DFT results

K₅As₂O₄(N₃)₃ (P1, no. 1) / HSE / calculated minimum direct band gap: 5.04 eV